| compound | theory | log10 of the p-type carrier density in 1/cm³ | log₁₀(compensating charge density/cm⁻³) | solute supersaturation Δμ [eV] |
|---|---|---|---|---|
| zinc-doped GaAs with a dopant concentration of 10^18.75 cm⁻³, annealed at 350 °C after growth at 550 °C, an anion share of 0.8 and a hydrogen partial pressure of 10^−3.5 bar | VASP (PBEsol with hybrid band edges) | 18.75 | 15.77 | -0.289 |